Simulation summary

At the HSE06 level, a neutral Ti vacancy (5-fold site) in Ti5P3 (P63/mcm) (32-atom cell) shows a density of states within about 0.4 eV of the Fermi energy of 0.501 states/eV per atom.